PBEsol predicts that SnGe₇Si₄ in P1 has a calculated band gap of 0.25 eV.